r²SCAN+rVV10 predicts that the reaction Si-CH3 + NH3 → Si-NH2 + CH4 of one molecule with one Si-CH3 bond in OSG (SiCOH) with one methyl group per Si atom (modeled as Si<sub>22</sub>C<sub>22</sub>O<sub>33</sub>H<sub>66</sub>) (initial state with the molecule next to the bond, one site chosen for a low-lying TS, bond length 1.84 Å, attacked Si neighbors: 3 O + 1 C, leaving C neighbors: 3 H + 1 Si, angles to the bond: 110°, 111°, 113°) (remark: the glass is a bond-switching model) has a partial charge of the attacked silicon from Bader analysis of 3.15 e, a partial charge (Bader) on the leaving C of -0.80 e, a partial charge (Bader) on the molecule's N of -1.22 e and a q<sub>Bader</sub>(transferred H) of 0.40 e.
r²SCAN+rVV10 predicts that the reaction Si-CH3 + HF → Si-F + CH4 of one molecule with one Si-CH3 bond in a-SiCN:H with 39 at.% H (modeled as Si<sub>36</sub>N<sub>22</sub>C<sub>28</sub>H<sub>54</sub>) (at one 1.87 Å bond picked as typical, with the attacked Si bonded to 1 H and 3 C, and the leaving C to 3 H and 1 Si at angles of 105°, 113° and 114° to the bond, with the molecule beside it, before it reacts) (remark: the glass is a bond-switching model) has a partial charge of the attacked silicon from Bader analysis of 2.74 e, a partial charge (Bader) on the leaving C of -0.72 e, a partial charge (Bader) on the molecule's F of -0.81 e and a q<sub>Bader</sub>(transferred H) of 0.71 e.
r²SCAN+rVV10 gives the reaction Si-O + H2 → Si-H + H-O of one molecule with one Si-O bond in amorphous SiO2 (at one 1.62 Å bond picked for a low transition state, with the attacked Si bonded to 4 O, and the leaving O to 2 Si at an angle of 132° to the bond, in the product) (remark: a learned potential made the glass) a partial charge of the attacked silicon from Bader analysis of 3.13 e, a partial charge (Bader) on the leaving O of -1.46 e, an AIM charge on the attacking hydrogen atom from the reactant molecule of -0.65 e and a q<sub>Bader</sub>(transferred H) of 0.66 e.
r²SCAN+rVV10 predicts that the reaction Si-O + H2O → Si-OH + H-O of one molecule with one Si-O bond in CaMgSi<sub>2</sub>O<sub>6</sub> with an amorphous structure (at one 1.61 Å bond picked for a low transition state, with the attacked Si bonded to 4 O, and the leaving O to 1 Si and 3 Ca at angles of 94°, 105° and 136° to the bond, at the transition state) (remark: a learned potential made the glass; other bonds change too; the highest of 2 saddles; the attacked bond doesn't fully break) has a partial charge of the attacked silicon from Bader analysis of 3.19 e, a partial charge (Bader) on the leaving O of -1.50 e, a partial charge (Bader) on the molecule's O of -1.39 e and a q<sub>Bader</sub>(transferred H) of 0.67 e.
r²SCAN+rVV10 predicts that the reaction Si-O + HCl → Si-Cl + H-O of one molecule with one Si-O bond in Si<sub>2</sub>N<sub>2</sub>O with an amorphous structure (at one 1.64 Å bond picked as typical, with the attacked Si bonded to 1 O and 3 N, and the leaving O to 2 Si at an angle of 126° to the bond, before the molecule comes) (remark: a learned potential made the glass) has a partial charge of the attacked silicon from Bader analysis of 3.12 e and a partial charge (Bader) on the leaving O of -1.63 e.
r²SCAN+rVV10 predicts that the reaction Si-C + HF → Si-F + H-C of one molecule with one Si-C bond in hydrogenated amorphous silicon carbide (SiC:H) with 42% H (modelled as Si40C44H60) (at one 1.92 Å bond picked as typical, with the attacked Si bonded to 4 C, and the leaving C to 2 H and 2 Si at angles of 103°, 109° and 120° to the bond, before the molecule comes) (remark: the glass is a bond-switching model) has a partial charge of the attacked silicon from Bader analysis of 2.67 e and a partial charge (Bader) on the leaving C of -1.38 e.
r²SCAN+rVV10 gives the reaction Si-O + HBr → Si-Br + H-O of one molecule with one Si-O bond in organosilicate glass (SiCOH) with CH2 as a quarter of its bridges (modelled as Si32C16O48H32) (at one 1.64 Å bond picked for a low transition state, with the attacked Si bonded to 3 O and 1 C, and the leaving O to 2 Si at an angle of 135° to the bond, before the molecule comes) (remark: the glass is a bond-switching model) a partial charge of the attacked silicon from Bader analysis of 3.15 e and a partial charge (Bader) on the leaving O of -1.64 e.
r²SCAN+rVV10 predicts that the reaction Si-O + H2O → Si-OH + H-O of one molecule with one Si-O bond in Hf<sub>2</sub>Si<sub>2</sub>O<sub>5</sub>N<sub>2</sub> with an amorphous structure (at one 1.62 Å bond picked for a low transition state and for a low product, with the attacked Si bonded to 3 O and 1 N, and the leaving O to 2 Si at an angle of 132° to the bond, with the molecule beside it, before it reacts) (remark: a learned potential made the glass; other bonds change too) has a partial charge of the attacked silicon from Bader analysis of 3.21 e, a partial charge (Bader) on the leaving O of -1.64 e, a partial charge (Bader) on the molecule's O of -1.34 e and a q<sub>Bader</sub>(transferred H) of 0.67 e.
r²SCAN+rVV10 predicts that the reaction Si-O + H2 → Si-H + H-O of one molecule with one Si-O bond in carbon-doped oxide (SiCOH) with two CH3 for every three Si (amorphous Si<sub>27</sub>C<sub>18</sub>O<sub>45</sub>H<sub>54</sub> model) (reaction product for one scissile bond of 1.63 Å, chosen for a low-energy TS, Si under attack linked to 3 O and 1 C, leaving-group O linked to 2 Si at 134° to that bond) (remark: the glass is a bond-switching model) has a partial charge of the attacked silicon from Bader analysis of 3.00 e, a partial charge (Bader) on the leaving O of -1.47 e, an AIM charge on the attacking hydrogen atom from the reactant molecule of -0.67 e and a q<sub>Bader</sub>(transferred H) of 0.65 e.
r²SCAN+rVV10 gives the reaction Si-H + H2O → Si-OH + H2 of one molecule with one Si-H bond in a-SiCN:H with 21 at.% H (modeled as Si<sub>46</sub>N<sub>32</sub>C<sub>26</sub>H<sub>28</sub>) (at one 1.49 Å bond picked for a low transition state, with the attacked Si bonded to 1 H, 1 N and 2 C, and the leaving H to 1 Si, in the product) (remark: the glass is a bond-switching model) a partial charge of the attacked silicon from Bader analysis of 2.80 e and a partial charge (Bader) on the molecule's O of -1.44 e.
r²SCAN+rVV10 gives the reaction Si-O + HCl → Si-Cl + H-O of one molecule with one Si-O bond in organosilicate glass (SiCOH) with one methyl group to three Si (modelled as Si30C10O55H30) (at one 1.63 Å bond picked as typical, with the attacked Si bonded to 3 O and 1 C, and the leaving O to 2 Si at an angle of 144° to the bond, with the molecule beside it, before it reacts) (remark: the glass is a bond-switching model) a partial charge of the attacked silicon from Bader analysis of 3.15 e, a partial charge (Bader) on the leaving O of -1.64 e, a partial charge (Bader) on the molecule's Cl of -0.44 e and a q<sub>Bader</sub>(transferred H) of 0.41 e.
r²SCAN+rVV10 predicts that the reaction Si-N + HF → Si-F + H-N of one molecule with one Si-N bond in Si<sub>52</sub>N<sub>56</sub>H<sub>16</sub> supercell representing Si-rich amorphous SiN:H with 13 at% H (in the product formed at one 1.85 Å bond chosen for its low-lying saddle point, between the attacked Si (bonded to 4 N) and the leaving N (bonded to 3 Si, at 110° and 131° to the bond)) (remark: the glass is a bond-switching model; the molecule splits at another bond first) has a partial charge of the attacked silicon from Bader analysis of 3.15 e, a partial charge (Bader) on the leaving N of -2.01 e, a partial charge (Bader) on the molecule's F of -0.89 e and a q<sub>Bader</sub>(transferred H) of 0.48 e.
r²SCAN+rVV10 gives the reaction Si-H + NH3 → Si-NH2 + H2 of one molecule with one Si-H bond in Si<sub>44</sub>N<sub>62</sub>H<sub>26</sub> model of a-SiN:H with 20% hydrogen content (at one 1.48 Å bond picked for a low transition state, with the attacked Si bonded to H at 1.48, N at 1.78, N at 1.81 and N at 1.82 Å, and the leaving H to 1 Si, at the transition state) (remark: the glass is a bond-switching model) a partial charge of the attacked silicon from Bader analysis of 3.02 e, a partial charge (Bader) on the leaving H of -0.60 e, a partial charge (Bader) on the molecule's N of -1.48 e and a q<sub>Bader</sub>(transferred H) of 0.50 e.
r²SCAN+rVV10 predicts that the reaction Si-O + H2O → Si-OH + H-O of one molecule with one Si-O bond in amorphous SiO2 with one OH group to six Si (modelled as Si36O75H6) (at one 1.64 Å bond picked for a low transition state, with the attacked Si bonded to 4 O, and the leaving O to 2 Si at an angle of 120° to the bond, with the molecule beside it, before it reacts) (remark: the glass is a bond-switching model) has a partial charge of the attacked silicon from Bader analysis of 3.26 e, a partial charge (Bader) on the leaving O of -1.63 e, a partial charge (Bader) on the molecule's O of -1.27 e and a q<sub>Bader</sub>(transferred H) of 0.63 e.
r²SCAN+rVV10 gives the reaction Si-N + NH3 → Si-NH2 + H-N of one molecule with one Si-N bond in amorphous SiOCN with 11 at.% H (Si<sub>40</sub>O<sub>40</sub>N<sub>18</sub>C<sub>10</sub>H<sub>14</sub> model) (at one 1.8 Å bond picked for a low transition state, with the attacked Si bonded to 1 O, 2 N and 1 C, and the leaving N to 3 Si at angles of 111° and 131° to the bond, with the molecule beside it, before it reacts) (remark: the glass is a bond-switching model; other bonds change too) a partial charge of the attacked silicon from Bader analysis of 3.03 e, a partial charge (Bader) on the leaving N of -2.29 e, a partial charge (Bader) on the molecule's N of -1.37 e and a q<sub>Bader</sub>(transferred H) of 0.46 e.
r²SCAN+rVV10 predicts that the reaction Si-O + H2O → Si-OH + H-O of one molecule with one Si-O bond in a-SiOₓ (x = 1.5, Si<sub>44</sub>O<sub>66</sub> model) (at one 1.65 Å bond picked for a low transition state, with the attacked Si bonded to 3 O and 1 Si, and the leaving O to 2 Si at an angle of 121° to the bond, with the molecule beside it, before it reacts) (remark: the glass is a bond-switching model) has a partial charge of the attacked silicon from Bader analysis of 2.35 e, a partial charge (Bader) on the leaving O of -1.64 e, a partial charge (Bader) on the molecule's O of -1.24 e and a q<sub>Bader</sub>(transferred H) of 0.63 e.